First-principles data

rev-vdW-DF2 gives the dissociation of adsorbed Ni(CO)4 into adsorbed Ni(CO)3 and CO on Si-terminated NiSi2(111) with 15.6 preadsorbed Ni atoms per nm² (1.15 nm² cell) (remark: the saddle is mainly another motion than the bond's breaking) a stretched Ni-C bond length in the TS geometry (bond breaking) of 1.82 Å, a magnitude of the TS imaginary frequency with the slab atoms held fixed of 37 1/cm, a net QTAIM charge on the adsorbate in the transition state of -0.48 e and a zero-point energy correction to the forward activation energy of -0.02 eV.

rev-vdW-DF2 predicts that the reaction Ni(CH2CHCH)(Cp)* → Ni(Cp)* + CH2CHCH* on Ni/Si-terminated NiSi(010) (axes b < a < c) has a stretched Ni-C bond length in the TS geometry (bond breaking) of 3.02 Å, a magnitude of the TS imaginary frequency with the slab atoms held fixed of 105 1/cm, a net QTAIM charge on the adsorbate in the transition state of -2.45 e and a zero-point energy correction to the forward activation energy of -0.05 eV.